Computed values

- ordered SrSi0.25Ge0.75 (space group No. 25), gallium dopant on a germanium site (site 1 of 3), site fraction 1/12: HSE06 density of electronic states g(E) within roughly 0.4 eV on either side of the Fermi level 0.249 states/eV per atom
- gamma′-Fe3PtN: r2SCAN K0 219 GPa
- CsCaHF2 (space group P4/mmm): HSE06 K0 39 GPa
- nickel (Ni) (space group No. 166), (0001) surface plane, 12.0 Å slab: PBEsol+DMFT maximum long-time d-shell magnetic moment in the paramagnetic phase 0.550 Bohr magnetons, largest unscreened (instantaneous) d-shell local moment 1.045 Bohr magnetons, quasiparticle mass enhancement 1/Z 2.724
- intermetallic ScZnIn2 (001) (space group No. 63), 12.4 Å slab: r2SCAN+rVV10 E_vac − EF 4.05 eV
- zirconium platinum silicide Zr2PtSi2 (space group No. 127): r2SCAN length of lattice vector a 6.382 angstrom, unit cell dimension c 4.128 angstrom, crystallographic density Dx 8.567 g/cc, mean nearest-neighbor separation 2.537 angstrom, minimum distance between any two atoms 2.359 angstrom
- monoclinic wolframite-type cupric tungstate (010), 16.6 Å slab: HSEsol (remark: not the ground state) calculated Eg 2.68 eV; vs experiment: CuWO4 (phase not stated): band gap 2.3 eV (approximate, n-type)
- MgFeC2O6 (space group No. 148): r2SCAN+rVV10 density of electronic states g(E) within roughly 0.4 eV on either side of the Fermi level 0.277 states/eV per atom, spin polarization near the Fermi level -100 %, largest single-site spin moment (m_max) 3.589 Bohr magnetons
- bismuth gallium oxide Bi3GaO6 (space group No. 14), sulfur dopant on an oxygen site (site 2 of 3), site fraction 1/24: PBEsol calculated largest Eg near the Fermi energy 1.945 eV, calculated electronic gap between occupied and empty levels 1.945 eV
- ordered Mg0.6Hg0.4Se (space group No. 119): PET-OMAD-S (machine-learned potential) GH 12.98 GPa, aggregate Young's modulus Y (VRH) 35.69 GPa, elastic tensor component C11 70.08 GPa, elastic tensor component C12 32.02 GPa, elastic tensor component C13 42.50 GPa, elastic tensor component C33 54.00 GPa
- Si4CGe3 (space group P-4m2), Sn substituting for Ge (site 1 of 2), 1 in 12: BEEF-vdW density of electronic states g(E) within roughly 0.4 eV on either side of the Fermi level 0.100 states/eV per atom
- Bi3GaS3Te3 (space group No. 6): vdW-DF3-opt2 (remark: doubtful: it includes the strain energy of another functional's geometry) ΔHf -0.34 eV atom⁻¹
- intermetallic VWIr2 (space group No. 123), neutral iridium on the vanadium site, 32-site supercell: rMS-RPBEl density of electronic states g(E) within roughly 0.4 eV on either side of the Fermi level 0.677 states/eV per atom
- hexagonal Mn3Ge: HSE06 ΔHf 0.01 eV atom⁻¹
- trinickel carbide (Ni3C) (space group No. 167): HISS (remark: doubtful: the k-mesh, or the interpolation on it, may be too coarse) density of electronic states g(E) within roughly 0.4 eV on either side of the Fermi level 0.338 states/eV per atom
- intermetallic MgYAu2 (10-10) (space group No. 194), 4.0 Å slab: r2SCAN mean nearest-neighbor separation 2.817 angstrom, extent of the slab's atomic coordinates along the surface normal 2.763 angstrom, minimum distance between any two atoms 2.814 angstrom
- Sr2Zn4GeSi3 (space group No. 115): r2SCAN density of electronic states g(E) within roughly 0.4 eV on either side of the Fermi level 0.189 states/eV per atom
- intermetallic YNi3Zn2 (space group No. 65), neutral oxygen interstitial defect, vs. pure elements, 36 atoms/cell: PBEsol E_form -1.44 eV
- TaPt9Cu2 (space group P4/mmm), neutral Ta-on-Cu antisite, 24-atom cell, from the pure elements: PBEsol E_form -2.93 eV
- uranium(IV) oxysulfide (UOS) (space group No. 129), (100) surface plane, 5.6 Å slab: PBEsol magnetic moment 0.66 μB per atom
- magnesium tungsten nitride Mg3WN3 (space group No. 63), (001) surface plane, 8.9 Å slab: vdW-DF-cx density of electronic states g(E) within roughly 0.2 eV on either side of the Fermi level 0.259 states/eV per atom
- Sn4Se3SC4N4F4 (space group No. 6): r2SCAN+rVV10 harmonic average of the effective mass of holes over crystal directions 1.039 m_e, excess enthalpy over a mechanical mixture of Pnma SnSCNF and Pnma SnSeCNF -0.008 meV atom⁻¹
- MoSeTe (space group No. 58), two-dimensional structure, thickness 1 layer: r2SCAN valence band maximum below the vacuum level 5.15 eV
- Hf8Al (space group I4/mmm), (101) surface, 7.8 Å film: r2SCAN E_vac − EF 3.58 eV
- Ti4BTe2 (space group No. 87), neutral native boron interstitial, 28-site supercell: HSE06 density of electronic states g(E) within roughly 0.4 eV on either side of the Fermi level 0.455 states/eV per atom
- AgCuZnSiTe4 (space group No. 82): evGW0@r2SCAN calculated largest Eg near the Fermi energy 0.770 eV, calculated electronic gap between occupied and empty levels 0.770 eV
- strontium iridium gallium germanide Sr2Ir2GaGe (space group No. 99): PET-OMat-S (machine-learned potential) mean atomic volume 23.9 Å^3/atom
- Sr4TiCoO8 (space group Cmmm), neutral Sr vacancy (site 2 of 2), 28-atom cell: r2SCAN calculated largest Eg near the Fermi energy 0.341 eV, calculated electronic gap between occupied and empty levels 0.194 eV
- Ba2RhAuN (space group P4/mmm): r2SCAN K0 65 GPa
- Ba3PAs (space group No. 65), selenium dopant on an arsenic site (4-fold site), site fraction 1/6: HSE06 calculated largest Eg near the Fermi energy 0.215 eV, calculated electronic gap between occupied and empty levels 0.000 eV
- Ti2AgAu3Ga2 (space group P4mm): HSE06 density of electronic states g(E) within roughly 0.4 eV on either side of the Fermi level 0.402 states/eV per atom, spin polarization near the Fermi level 8.36 %, largest single-site spin moment (m_max) 0.999 Bohr magnetons, excess enthalpy over a mechanical mixture of P4/mmm TiAu2Ga and P4/mmm TiAg2Ga -9.174 meV atom⁻¹
- tantalum diarsenide (TaAs2) (space group No. 12), (010) surface plane, 8.4 Å slab: PBEsol E_vac − EF 4.66 eV